{"formula": "Rb2NaAgTi2O6", "sg": "C2, #5", "case": "shear strain of +6.75% between the [001] and [010] directions", "xc": "PET-OMAD-S (machine-learned potential)", "energy difference ΔE with respect to the unstrained lattice [meV atom⁻¹]": 4.951, "τ_shear [GPa]": 1.732}
{"formula": "ScCuS2", "sg": "P3m1, #156", "case": "-2.4% axial strain in the [0001] direction", "xc": "RPBE", "energy difference ΔE with respect to the unstrained lattice [meV atom⁻¹]": 3.921, "σ (uniaxial, tension positive) [GPa]": -2.657}
{"formula": "Ca2FeO3Cl", "case": "sheet, +1% biaxial strain in its plane", "xc": "DFT-PBE", "work function Φ [eV]": 4.79}
{"formula": "CdSe", "sg": "P6_3mc, #186", "case": "lattice fixed to that of CdS", "experiment": "unstrained CdSe (P63mc): band gap 1.74 eV (300 K)", "xc": "BLYP", "calculated E_g (direct) [eV]": 0.678}